Calculated properties

Formula & Symmetry & Theory & Shear modulus [GPa] & E [GPa] \\
\hline
MoOsB2 & Pmc21 & DFT (r2SCAN) & 128 & 342 \\
Hf$_{2}$NiAl$_{3}$ & R$\bar{3}$m, #166 & DFT (PBEsol) & 92 & 227 \\
BaSrCa$_{4}$Ru$_{8}$Si$_{8}$ & P4mm, #99 & DFT (r2SCAN) & 36 & 86 \\
LuMn26Co27 & R3m & DFT (r2SCAN) & 98 & 249 \\